C₆MoNbW₄ in #187, neutral Mo_{W} (site 2 of 2), 48-atom simulation cell
functional: DFT-r2SCAN
mean outward shift of the defect site's first shell of neighbours: 0.004 Å
largest shift of a host atom: 0.006 Å

MgCd2Te3 in P3m1, neutral Mg vacancy (site 1 of 2), 36-atom cell
functional: DFT-r2SCAN
mean outward shift of the defect site's first shell of neighbours: -0.173 Å
largest shift of a host atom: 0.251 Å

MgZnO2 in C222, neutral Zn vacancy (site 1 of 2), 24-atom cell
functional: DFT-HSE06
mean outward shift of the defect site's first shell of neighbours: 0.358 Å
largest shift of a host atom: 0.374 Å

CMg₂Sc₆ in #225, neutral V_{Sc}, 36-atom simulation cell
functional: DFT-r2SCAN
mean outward shift of the defect site's first shell of neighbours: 0.174 Å
largest shift of a host atom: 0.174 Å

GeNi₃Pd₂Si₃ in #38, neutral V_{Ge}, 36-atom simulation cell
functional: DFT-r2SCAN
mean outward shift of the defect site's first shell of neighbours: 0.007 Å
largest shift of a host atom: 0.372 Å

HgNaSe in #12, neutral V_{Hg}, 24-atom simulation cell
functional: DFT-r2SCAN
remark: doubtful: the cell, or its vacuum, may be too small for this result
mean outward shift of the defect site's first shell of neighbours: 0.506 Å
largest shift of a host atom: 0.864 Å

AgBiCa₂Se₄ in #10, neutral V_{Ca} (site 2 of 2), 32-atom simulation cell
functional: DFT-r2SCAN
mean outward shift of the defect site's first shell of neighbours: 0.208 Å
largest shift of a host atom: 0.263 Å

AgBa₂CuF₂Te₂ in #115, neutral V_{Ag}, 32-atom simulation cell
functional: DFT-r2SCAN
mean outward shift of the defect site's first shell of neighbours: -0.150 Å
largest shift of a host atom: 0.155 Å

BPd₆Y₂ in #225, neutral Pd_{Y}, 36-atom simulation cell
functional: DFT-r2SCAN
mean outward shift of the defect site's first shell of neighbours: -0.036 Å
largest shift of a host atom: 0.036 Å

BaBiHgRb in #216, neutral Ba_{Rb}, 32-atom simulation cell
functional: DFT-r2SCAN
mean outward shift of the defect site's first shell of neighbours: -0.064 Å
largest shift of a host atom: 0.096 Å

H₄PtSr₂ in #139, neutral V_{Sr}, 35-atom simulation cell
functional: DFT-r2SCAN
mean outward shift of the defect site's first shell of neighbours: -0.226 Å
largest shift of a host atom: 0.954 Å

Bi₂CaS₄, neutral V_{Bi} in a sheet, 28-atom simulation cell
functional: DFT-HSE06
remark: doubtful: a reported test of magnetic order or of stability may not show what is said of it
mean outward shift of the defect site's first shell of neighbours: 0.414 Å
largest shift of a host atom: 2.061 Å

Cd2Zn3Te5 in Cm, neutral Te vacancy (site 5 of 5), 30-atom cell
functional: DFT-HSE06
mean outward shift of the defect site's first shell of neighbours: -0.376 Å
largest shift of a host atom: 0.788 Å

Pd₃Se₄ in #166, neutral V_{Se} (site 1 of 2), 28-atom simulation cell
functional: r²SCAN+rVV10
mean outward shift of the defect site's first shell of neighbours: 0.047 Å
largest shift of a host atom: 0.200 Å

BaZrIr in P4/nmm, neutral Ir-on-Zr antisite, 24-atom cell
functional: DFT-r2SCAN
mean outward shift of the defect site's first shell of neighbours: -0.107 Å
largest shift of a host atom: 0.129 Å

AgVF6 in R-3, neutral V vacancy, 32-atom cell
functional: DFT-r2SCAN
mean outward shift of the defect site's first shell of neighbours: 0.546 Å
largest shift of a host atom: 0.570 Å

Nb4AuZnC2 in P-6m2, neutral C-on-Zn antisite, 32-atom cell
functional: DFT-r2SCAN
mean outward shift of the defect site's first shell of neighbours: -0.085 Å
largest shift of a host atom: 0.213 Å

Ir₃Mo₂PtW₂ in #25, neutral Pt_{Mo}, 32-atom simulation cell
functional: DFT-r2SCAN
mean outward shift of the defect site's first shell of neighbours: 0.007 Å
largest shift of a host atom: 0.040 Å

IMo₃S₃ in #148, neutral V_{Mo}, 28-atom simulation cell
functional: DFT-r2SCAN
mean outward shift of the defect site's first shell of neighbours: -0.036 Å
largest shift of a host atom: 0.256 Å

CsCu₂Sc₃Te₆ in #12, neutral Sc_{Te} (next to 3 Cu and 2 Sc), 36-atom simulation cell
functional: DFT-r2SCAN
mean outward shift of the defect site's first shell of neighbours: -0.042 Å
largest shift of a host atom: 0.505 Å

VRu2Zn in P4/mmm, neutral Zn vacancy, 32-atom cell
functional: DFT-r2SCAN
mean outward shift of the defect site's first shell of neighbours: -0.036 Å
largest shift of a host atom: 0.036 Å

K₂N₆NiO₁₂Pb in #202, neutral V_{K}, 44-atom simulation cell
functional: DFT-r2SCAN
mean outward shift of the defect site's first shell of neighbours: 0.140 Å
largest shift of a host atom: 0.215 Å

Mg₂Pd₃Sb in #164, neutral Mg_{Sb}, 36-atom simulation cell
functional: DFT-r2SCAN
mean outward shift of the defect site's first shell of neighbours: -0.050 Å
largest shift of a host atom: 0.128 Å

Pd₂Pt₅Sc in #139, neutral V_{Sc}, 32-atom simulation cell
functional: DFT-r2SCAN
mean outward shift of the defect site's first shell of neighbours: -0.056 Å
largest shift of a host atom: 0.069 Å